DFT results

Within r2SCAN+rVV10, a bilayer of boron phosphide on WSSe (Se-W-S from the bottom) with its upper layer shifted 7/12 of the cell's long diagonal from AbA Ab stacking (sites lettered from the bottom, anions in capitals, strained to a common lattice, AbA Bc is at 1/3) (remark: not checked against measurements) is found to have an energy vs. the AbA Bc stacking of 33.20 meV per unit cell, an interlayer gap Δz between the interfacial atomic planes of 3.606 Å and an electrostatic potential jump from the vacuum below to the vacuum above of -596.5 mV.